Simulation summary

[r²SCAN] chromium tetraboride (CrB₄) in P4₂/mnm, No. 136: G = 170 GPa, modulus of elasticity in tension = 427 GPa
[r²SCAN] Y₂SbO₂ in I4/mmm, No. 139: G = 36 GPa, modulus of elasticity in tension = 93 GPa
[r²SCAN] Pt4Zn5Ga3 in P-43m: G = 10.4 GPa, modulus of elasticity in tension = 30.3 GPa
[r2SCAN+rVV10] tantalum oxide dichloride (TaOCl₂) in C2/m, No. 12: G = 35 GPa, modulus of elasticity in tension = 84 GPa
[r²SCAN] Th2ReOs3 in Cmcm: G = 50.4 GPa, modulus of elasticity in tension = 140 GPa
[r2SCAN+U] CrReO₄F₂ in P1, No. 1: G = 55.9 GPa, modulus of elasticity in tension = 115 GPa
[r²SCAN] digallium pentatelluride (Ga₂Te₅) in I4/m, No. 87, no spin: G = 18 GPa, modulus of elasticity in tension = 40 GPa
[r2SCAN+rVV10] cesium lithium mercury bromide (CsLiHg₂Br₆) in P3₂, No. 145: G = 4.9 GPa, modulus of elasticity in tension = 13 GPa
[r²SCAN] Mo₃Ni₃SiP₂ in P-62m, No. 189: G = 107.8 GPa, modulus of elasticity in tension = 283 GPa
[r²SCAN] NaCeSe2 in R-3m: G = 23 GPa, modulus of elasticity in tension = 56 GPa
[r²SCAN] Pd6PtZn2Tl in Cmmm: G = 42 GPa, modulus of elasticity in tension = 116 GPa
[r²SCAN] Pa2OsSe in R-3m: G = 39 GPa, modulus of elasticity in tension = 105 GPa
[r²SCAN] rubidium tin bromide (RbSnBr₃) in Pnma, No. 62: G = 8 GPa, modulus of elasticity in tension = 20 GPa
[PBE] magnesium aluminate spinel in Fd-3m, No. 227: G = 97 GPa, modulus of elasticity in tension = 247 GPa; vs observed: shear modulus 108.3 GPa (spinel, single crystal, 298 K, natural crystal, isotropic Hashin-Shtrikman average of single-crystal constants, rectangular parallelepiped resonance), Young's modulus 238 GPa (spinel, ceramic, 5% porosity)
[r2SCAN+rVV10] Cs-Mg-Zn-Bi compound Cs₃Mg₂ZnBi₃ in Cmme, No. 67: G = 10.7 GPa, modulus of elasticity in tension = 27.2 GPa
[r²SCAN] Ni2FeAl in Fm-3m: G = 42 GPa, modulus of elasticity in tension = 116 GPa